Calculated properties

Calculations on SiCl4 [I-43m] with QSGW yield a calculated minimum direct band gap of 10.67 eV.